First-principles data

PBEsol gives HfO2: monoclinic HfO2 with 1 C and 2 N added, and 2 O removed, structure 5acec6 an energy relative to the initial configuration of -3.41 eV.
r²SCAN+U predicts that tetragonal Ba₂CuMoO₆ (No. 139) has a formation energy from the elements of -2.37 eV atom⁻¹.